Simulation summary

PtNi$_3$Ge$_2$Si$_2$ [Pm, #6], ε_[001] = +3%, uniaxial | DFT (LDA) | average volume per atom: 13.2 Å3/atom